- SiO2 on (110)-oriented Si, Si atom (bonded to 4 O at 1.59 to 1.62 Å; 3.4 Å from the defect's centre; 2.4 Å into the amorphous SiO2 from the interface) at interstitial H (charge -1; 0.1 Å into the Si from the interface) in a stack: r2SCAN ΔSCF on HSE06 geometries (remark: atoms' shifts narrowly missed their lab check; one small model of the interface; the frozen core made Si's shifts 12% too large in test molecules; includes this model's interface dipole) core-level Si 2p binding-energy shift (relative to the mean line inside the Si without the defect) 2.83 eV